GaS, sheet; GGA-PBEsol; E_vac − E_CBM: 3.84 eV
MoS2, sheet, on the lattice of TaS2; GGA-PBEsol; E_vac − E_CBM: 4.96 eV
chromic chloride, isolated sheet, +1% biaxial strain in its plane; HSE; E_vac − E_CBM: 4.35 eV
Hf2 S8 Sn1 Ti1, isolated sheet, +1.5% uniaxial strain in its plane, at right angles to a shortest lattice vector, other dimensions held; HSEsol; E_vac − E_CBM: 5.56 eV